DFT results

Crystal & Space group & Case & Theory & Remark & Formation energy [eV] \\
\hline
Zr4GaSi & No. 97 & neutral Vac_Si, pure-element reservoirs, 24-atom supercell & r2SCAN & - & 3.57 \\
Pd2ZnIn & Fm-3m & neutral Zn vacancy, 32-atom cell, from the pure elements & MS-PBEl & doubtful: it includes the strain energy of another functional's geometry & 1.36 \\